DFT results

Q: What does harmonic transition-state theory on rev-vdW-DF2 give for RuF(ad) + H(ad) → Ru(ad) + HF(ad) on Ru(0001) (remark: this method missed its lab check on barriers; the saddle is only one stage's, and another may be higher; DFT didn't follow the whole path)?
A: The log10 of the forward rate constant in s⁻¹ (200 °C, per site at unit coverages) is -2.8, the log10 of the forward rate constant in s⁻¹ (300 °C, per site at unit coverages) is 0.1, the log10 of the forward rate constant in s⁻¹ (400 °C, per site at unit coverages) is 2.1 and the log10 of the backward rate constant in s⁻¹ (300 °C, per site at unit coverages) is 12.5.

Task: estimate the PBEsol result for randomly placed B atoms on Si sites in TiSi2 (Fddd) (2.9 per 100 lattice sites, or 4% of the Si sites).
Answer: typical distance from B to the nearest B 4.86 Å, typical distance from B to the nearest Ti 2.45 Å, typical distance from B to the nearest Si 2.31 Å, typical distance from Ti to the nearest Ti 3.15 Å, typical distance from Ti to the nearest Si 2.52 Å and typical distance from Si to the nearest Si 2.51 Å

Q: What does r²SCAN + dilute-defect thermodynamics give for a Ni vacancy in Al3Ni2 (P-3m1, #164) (remark: not checked against measurements)?
A: The effective formation energy at low temperature (stoichiometric crystal) is 0.79 eV.

Task: estimate the TASK result for an O vacancy close to the interface between SiO2 and 4H-SiC(11-20) (layer: amorphous SiO2, distance from interface 1: 3.9 Å, bonded atoms: 2 Si) (remark: one site in one model; one charge is only metastable; the same calculation in HSE06 missed its lab check).
Answer: transition level above valence band of 4H-SiC (+1/0) -1.77 eV

Task: estimate the ωB97X-D3(BJ) result for gaseous Al(OH)2 (name: dihydroxoaluminium).
Answer: zero-point energy 0.724 eV, lowest harmonic wavenumber 234 cm-1 and highest harmonic wavenumber 3959 cm-1

Task: estimate the r²SCAN+rVV10 with PBEsol's Born charges and ε∞ result for an anatase TiO2 supercell of 16 formula units containing 3 substitutional Sc (Ti site) and 1 interstitial Sc (lowest-energy config. found, stress = 0, SG P1, ideal anatase axes, a ≤ b, single domain, const. strain, T = 0 K) (remark: this method missed its lab check; the cell is polar, so this may be a frozen ferroelectric's response).
Answer: lowest principal static permittivity 21.5, middle principal static permittivity 75.9 and highest principal static permittivity 85.9

Task: estimate the r²SCAN+rVV10//rev-vdW-DF2 result for cleavage of iodine from surface-bound SiBrI3, with SiBrI2 and I both staying adsorbed, on tetragonal WSi2(112) terminated by silicon (remark: the same calculation in rev-vdW-DF2 missed its lab check; an adsorbate has partly split).
Answer: activation barrier from the adsorbed reactant 0.00 eV

Task: estimate the RPBE//r²SCAN+rVV10 result for the reaction C4H9* + H2 → C4H10 + H* at a full inhibitor layer of butanethiol (bound by BuSH → C4H9* + S* + ½ H2; 2.7 per nm²) on pristine W(110) (1.48 nm² supercell) (remark: r2SCAN+rVV10 missed its lab check on layers' densities and losses; a higher saddle may lie on the way).
Answer: activation barrier (from the adsorbed state) 0.11 eV, transition-state energy (relative to the separated reactants) 0.16 eV and largest barrier from a minimum on the path itself 0.95 eV

Q: What does HSE06 + Boltzmann transport with a constant mean free path give for YGe3 (Cmcm, #63) (DFT-r2SCAN optimised structure, c_0 < a_0 < b_0) (remark: not checked against measurements)?
A: The transverse orbital magnetoresistance Δρ/ρ (averaged over three axes, with field times mean free path at 100 T nm) is 3.2 %, the transverse orbital magnetoresistance Δρ/ρ (averaged over three axes, with field times mean free path at 1000 T nm) is 62 %, the longitudinal orbital magnetoresistance Δρ/ρ (averaged over three axes, with field times mean free path at 100 T nm) is 1.7 % and the longitudinal orbital magnetoresistance Δρ/ρ (averaged over three axes, with field times mean free path at 1000 T nm) is 30 %.

Task: estimate the r2SCAN result for a Zn atom (bonded to 4 O; to 5 O without the defect; 3.27 Å from the defect) at interstitial H (charge +1; as a hydroxyl; nearest metals Ga at 2.4 Å, Ga at 2.6 Å, Zn at 2.6 Å, Zn at 2.6 Å and Zn at 2.6 Å) in amorphous Ga-Zn-O with Ga:Zn = 1:1 (remark: such values missed their lab check; a learned potential made the glass; includes a lasting rearrangement of the glass).
Answer: quadrupole coupling C_Q of ⁶⁷Zn -21.7 MHz and field-gradient asymmetry η 0.66

Task: estimate the ωB97M(2)//PBE0-D3(BJ) result for the gas-phase reaction Ta(NtBu)H(NEtMe)2 → Ta(NtBu)(NEtMe) + HNEtMe (remark: not checked against measurements; the saddle lies below the separated products).
Answer: activation enthalpy at 298 K (one step) 238.5 kJ/mol

Q: What does transition-state theory on optB88-vdW//r²SCAN+rVV10 give for the reaction [C5H9O2]* + MoO2Cl2 → Cl* + [C5H9O2]MoO2Cl at a full inhibitor layer of pivalic acid (bound by tBuCOOH + OH* → C5H9O2* + H2O; 2.8 per nm²), less one molecule per cell, on amorphous SiO2 with 4.1 OH per nm² (1.45 nm² cell, gas at 10 Pa) (remark: not checked against measurements; one patch of a glass that a learned potential made; the slab has a lower form; with estimated vibrations)?
A: The log10 of the net rate per site in s⁻¹, ignoring competing reactions (250 °C) is -9.9, the log10 of the net rate per site in s⁻¹, ignoring competing reactions (400 °C) is -7.9 and the log10 of the net rate per site in s⁻¹, ignoring competing reactions (550 °C) is -6.7.